Computed values

Q: What does r²SCAN+rVV10 give for La₄S₃Sn [I4/mmm, #139]?
A: The Im ε_inter at ħω = 0.5 eV is 21, the Im ε_inter at ħω = 0.75 eV is 9.4, the Im ε_inter at ħω = 1 eV is 5.5, the Im ε_inter at ħω = 1.25 eV is 6.7, the Im ε_inter at ħω = 1.5 eV is 6.6 and the Im ε_inter at ħω = 2 eV is 7.4.

Task: estimate the r²SCAN+U result for BiO₄U₃ [P4/mmm, #123].
Answer: Im ε_inter at ħω = 3 eV 5.0 and Im ε_inter at ħω = 5 eV 6.1

Q: What does r2SCAN give for B₃Nb₄Sn [P6₃/mmc, #194]?
A: The Im ε_inter at ħω = 0.5 eV is 38, the Im ε_inter at ħω = 0.75 eV is 31, the Im ε_inter at ħω = 1 eV is 35, the Im ε_inter at ħω = 1.25 eV is 29, the Im ε_inter at ħω = 1.5 eV is 22 and the Im ε_inter at ħω = 2 eV is 22.

Task: estimate the r2SCAN result for GaPdSr [Pnma, #62].
Answer: Im ε_inter at ħω = 0.5 eV 61, Im ε_inter at ħω = 0.75 eV 42, Im ε_inter at ħω = 1 eV 32, Im ε_inter at ħω = 1.25 eV 24, Im ε_inter at ħω = 1.5 eV 18 and Im ε_inter at ħω = 2 eV 15

Q: What does r²SCAN+rVV10 give for AgInS₂ [Pmn2₁, #31]?
A: The Im ε_inter at ħω = 3 eV is 3.2 and the Im ε_inter at ħω = 5 eV is 6.0.

Q: What does r2SCAN give for CuHfPd₂ [Pmmn, #59]?
A: The Im ε_inter at ħω = 0.5 eV is 27, the Im ε_inter at ħω = 0.75 eV is 25, the Im ε_inter at ħω = 1 eV is 21, the Im ε_inter at ħω = 1.25 eV is 16, the Im ε_inter at ħω = 1.5 eV is 15 and the Im ε_inter at ħω = 2 eV is 17.

Q: What does r²SCAN+rVV10 give for CuSbSe₂ [Pm, #6]?
A: The Im ε_inter at ħω = 3 eV is 12 and the Im ε_inter at ħω = 5 eV is 7.5.

Q: What does r2SCAN give for AlLi₂Pt₂Zn₃ [P4̄m2, #115]?
A: The Im ε_inter at ħω = 0.5 eV is 73, the Im ε_inter at ħω = 0.75 eV is 36, the Im ε_inter at ħω = 1 eV is 21, the Im ε_inter at ħω = 1.25 eV is 15, the Im ε_inter at ħω = 1.5 eV is 10 and the Im ε_inter at ħω = 2 eV is 4.4.

Q: What does r2SCAN give for CaCu₆O₈ [Fm3̄m, #225]?
A: The Im ε_inter at ħω = 0.5 eV is 18, the Im ε_inter at ħω = 0.75 eV is 14, the Im ε_inter at ħω = 1 eV is 7.5, the Im ε_inter at ħω = 1.25 eV is 6.5, the Im ε_inter at ħω = 1.5 eV is 6.9 and the Im ε_inter at ħω = 2 eV is 4.6.

Q: What does r2SCAN give for Cu₅Ni₆Sb [P2/m, #10]?
A: The Im ε_inter at ħω = 0.5 eV is 70, the Im ε_inter at ħω = 0.75 eV is 44, the Im ε_inter at ħω = 1 eV is 38, the Im ε_inter at ħω = 1.25 eV is 32, the Im ε_inter at ħω = 1.5 eV is 25 and the Im ε_inter at ħω = 2 eV is 17.

Task: estimate the r2SCAN result for YFeNi4 [Cmmm].
Answer: Im ε_inter at ħω = 0.5 eV 61, Im ε_inter at ħω = 0.75 eV 61, Im ε_inter at ħω = 1 eV 52, Im ε_inter at ħω = 1.25 eV 37, Im ε_inter at ħω = 1.5 eV 31 and Im ε_inter at ħω = 2 eV 20

Task: estimate the r2SCAN result for Mg₄Ni [Ibam, #72].
Answer: Im ε_inter at ħω = 0.5 eV 179, Im ε_inter at ħω = 0.75 eV 54, Im ε_inter at ħω = 1 eV 30, Im ε_inter at ħω = 1.25 eV 28, Im ε_inter at ħω = 1.5 eV 29 and Im ε_inter at ħω = 2 eV 18

Task: estimate the r2SCAN result for LaRh₃Sn₂ [Imma, #74].
Answer: Im ε_inter at ħω = 3 eV 12 and Im ε_inter at ħω = 5 eV 7.6

Q: What does r2SCAN give for GeInPd [F4̄3m, #216]?
A: The Im ε_inter at ħω = 3 eV is 10 and the Im ε_inter at ħω = 5 eV is 5.4.

Q: What does r2SCAN give for Ba₂In₂Zn [C2/m, #12]?
A: The Im ε_inter at ħω = 0.5 eV is 50, the Im ε_inter at ħω = 0.75 eV is 32, the Im ε_inter at ħω = 1 eV is 22, the Im ε_inter at ħω = 1.25 eV is 18, the Im ε_inter at ħω = 1.5 eV is 19 and the Im ε_inter at ħω = 2 eV is 16.

Task: estimate the r2SCAN result for V12RuGe3 [Pmmm].
Answer: Im ε_inter at ħω = 3 eV 20 and Im ε_inter at ħω = 5 eV 10

Q: What does r2SCAN give for CaCuPtY [F4̄3m, #216]?
A: The Im ε_inter at ħω = 3 eV is 7.1 and the Im ε_inter at ħω = 5 eV is 8.1.

Q: What does r2SCAN give for Ca₂In₆Sn [P3̄m1, #164]?
A: The Im ε_inter at ħω = 3 eV is 12 and the Im ε_inter at ħω = 5 eV is 3.4.

Task: estimate the r2SCAN result for Ge₃Pd₂Y₃ [Cmcm, #63].
Answer: Im ε_inter at ħω = 0.5 eV 25, Im ε_inter at ħω = 0.75 eV 37, Im ε_inter at ħω = 1 eV 30, Im ε_inter at ħω = 1.25 eV 21, Im ε_inter at ħω = 1.5 eV 19 and Im ε_inter at ħω = 2 eV 16

Task: estimate the r2SCAN result for In₄Ru [Im3̄m, #229].
Answer: Im ε_inter at ħω = 3 eV 14 and Im ε_inter at ħω = 5 eV 6.4

Task: estimate the r2SCAN result for MoTaVW [F4̄3m, #216].
Answer: Im ε_inter at ħω = 0.5 eV 50, Im ε_inter at ħω = 0.75 eV 27, Im ε_inter at ħω = 1 eV 22, Im ε_inter at ħω = 1.25 eV 26, Im ε_inter at ħω = 1.5 eV 28 and Im ε_inter at ħω = 2 eV 27

Q: What does r2SCAN give for C₃N₃S₂Ti₈ [P3̄m1, #164]?
A: The Im ε_inter at ħω = 3 eV is 12 and the Im ε_inter at ħω = 5 eV is 9.6.

Task: estimate the r2SCAN result for ZrFe4Cu [F-43m].
Answer: Im ε_inter at ħω = 0.5 eV 79, Im ε_inter at ħω = 0.75 eV 70, Im ε_inter at ħω = 1 eV 57, Im ε_inter at ħω = 1.25 eV 42, Im ε_inter at ħω = 1.5 eV 31 and Im ε_inter at ħω = 2 eV 23

Task: estimate the r2SCAN result for AuGaPdTi [F4̄3m, #216].
Answer: Im ε_inter at ħω = 3 eV 16 and Im ε_inter at ħω = 5 eV 9.2

Q: What does r2SCAN give for GaPdY [P6̄m2, #187]?
A: The Im ε_inter at ħω = 0.5 eV is 55, the Im ε_inter at ħω = 0.75 eV is 42, the Im ε_inter at ħω = 1 eV is 34, the Im ε_inter at ħω = 1.25 eV is 26, the Im ε_inter at ħω = 1.5 eV is 18 and the Im ε_inter at ħω = 2 eV is 13.

Q: What does r2SCAN give for Ca₃Cu₂Pd₃ [Cmcm, #63]?
A: The Im ε_inter at ħω = 3 eV is 8.1 and the Im ε_inter at ħω = 5 eV is 4.4.

Task: estimate the r2SCAN result for CaGe₂Rh₂ [I4/mmm, #139].
Answer: Im ε_inter at ħω = 0.5 eV 24, Im ε_inter at ħω = 0.75 eV 29, Im ε_inter at ħω = 1 eV 20, Im ε_inter at ħω = 1.25 eV 18, Im ε_inter at ħω = 1.5 eV 18 and Im ε_inter at ħω = 2 eV 17

Q: What does r2SCAN give for Ag₄Al₂MgY [R3̄m, #166]?
A: The Im ε_inter at ħω = 0.5 eV is 69, the Im ε_inter at ħω = 0.75 eV is 33, the Im ε_inter at ħω = 1 eV is 24, the Im ε_inter at ħω = 1.25 eV is 20, the Im ε_inter at ħω = 1.5 eV is 19 and the Im ε_inter at ħω = 2 eV is 9.2.

Task: estimate the r2SCAN result for CrNi₆Zn [P4/mmm, #123].
Answer: Im ε_inter at ħω = 3 eV 13 and Im ε_inter at ħω = 5 eV 5.5

Task: estimate the r2SCAN result for AgCu₃ [R3̄m, #166].
Answer: Im ε_inter at ħω = 3 eV 6.0 and Im ε_inter at ħω = 5 eV 5.4

Q: What does r2SCAN give for Al₅CuIr₄ [P4/mmm, #123]?
A: The Im ε_inter at ħω = 3 eV is 11 and the Im ε_inter at ħω = 5 eV is 8.0.

Task: estimate the r²SCAN+rVV10 result for La₄P₃S [Cmmm, #65].
Answer: Im ε_inter at ħω = 0.5 eV 1.2, Im ε_inter at ħω = 0.75 eV 0.35, Im ε_inter at ħω = 1 eV 0.20, Im ε_inter at ħω = 1.25 eV 0.29, Im ε_inter at ħω = 1.5 eV 1.2 and Im ε_inter at ħω = 2 eV 5.2